Computed values

Crystal & Symmetry & lab value & Functional & Result \\
\hline
C$_{18}$H$_{7}$F$_{5}$ & C2/c & - & r2SCAN+rVV10 shifted to the HSE06 gap & refractive index at 589 nm (at 10° from c) 1.58; refractive index at 589 nm (nearly perpendicular to the bc plane) 1.99; refractive index at 589 nm (along b) 3.47 \\
DyPoBr & Pmmn & - & r2SCAN+rVV10 shifted to the HSE06 gap & refractive index at 589 nm (along a) 2.93; refractive index at 589 nm (along b) 3.31; refractive index at 589 nm (along c) 2.53 \\
germania & C2 & GeO2 (α-quartz type, P3121): refractive index = 1.695 (in the basal plane) & r2SCAN shifted to the HSE06 gap & refractive index at 589 nm (at 48° from a) 1.58; refractive index at 589 nm (along b) 1.58; refractive index at 589 nm (at 22° from c) 1.59 \\
MoO(P$_{2}$O$_{7}$) & C2/m & - & r2SCAN+rVV10 shifted to the HSE06 gap & refractive index at 589 nm (nearly perpendicular to the ab plane) 1.99; refractive index at 589 nm (at 7° from a) 2.06; refractive index at 589 nm (along b) 2.16 \\
OsOBrCl & Imm2 & - & r2SCAN+rVV10 shifted to the HSE06 gap & refractive index at 589 nm (along a) 2.57; refractive index at 589 nm (along b) 6.17; refractive index at 589 nm (along c) 2.33 \\
C$_{2}$H$_{8}$Co$_{3}$O$_{10}$S$_{2}$ & P2$_{1}$/c & - & r2SCAN+rVV10 shifted to the HSE06 gap & refractive index at 589 nm (at 6° from a) 1.66; refractive index at 589 nm (along b) 1.70; refractive index at 589 nm (nearly perpendicular to the ab plane) 1.71 \\
CrNpCl$_{6}$ & C2/m & - & r2SCAN+U+rVV10 shifted to the HSE06 gap & refractive index at 589 nm (at 37° from a) 0.10; refractive index at 589 nm (along b) 1.94; refractive index at 589 nm (at 53° from c) 2.07 \\
GaCrV$_{3}$Se$_{8}$ & R3m & - & r2SCAN shifted to the HSE06 gap & refractive index at 589 nm (across c) 4.13; refractive index at 589 nm (along c) 3.08 \\